Simulation summary

Crystal, Space group, System, Theory, Remark, Result
Hf3V3C4, P3m1, -, DFT (PBEsol), -, formation energy -0.52 eV/atom
PbMnS3, P6_3mc, -, DFT (PBE), doubtful, density of states within about 0.2 eV of the Fermi level 0.178 states/eV per atom; spin polarisation near the Fermi level -26.32 %
Hf2ZrTi3N6, Cm, "+2% biaxial strain in the (001) plane, other dimensions held", MACE-MPA-0 (machine-learned potential), -, "energy relative to the unstrained cell 15.51 meV/atom; mean in-plane stress, positive in tension 10.98 GPa"
ZrPt3Si3Ge, Pm, -, LAK, doubtful: it includes the strain energy of another functional's geometry, formation energy -0.44 eV/atom
Na2Au2TeSe, P4mm, -, PET-MAD-S 1.6 (machine-learned potential), without LO-TO splitting, highest zone-center phonon 163 cm-1
TiTa2N3, I4/mmm, -, PET-MAD-S 1.6 (machine-learned potential), -, lowest optical phonon at the zone centre (negative if imaginary) 78.04 cm⁻¹
rutile SnO2, -, +2% equibiaxial strain in (110), DFT (LDA), -, "energy relative to the unstrained cell 14.57 meV/atom; mean in-plane stress, positive in tension 9.531 GPa"
La2CoHfO6, Fm-3m, lattice fixed to that of La2CoTiO6, DFT (PBE), -, density of states within about 0.2 eV of the Fermi level 0.302 states/eV per atom; spin polarisation near the Fermi level 82.14 %; largest spin moment on one atom 0.827 μB
Pb3ZrTi2O9, Pmm2, -4.5% equibiaxial strain in (010), DFT (PBEsol), -, calculated smallest direct gap 2.232 eV
SnSe2, Fd-3m, on the lattice of SnS2, DFT (PBE), doubtful, density of states within about 0.4 eV of the Fermi level 0.199 states/eV per atom
TiFePd, Imma, -, DFT (PBE), doubtful, magnetic moment 0.40 μB/atom
TaNbN2, Imm2, "ε_[001] = +3%, uniaxial", DFT (PBE), doubtful, density of states within about 0.2 eV of the Fermi level 0.065 states/eV per atom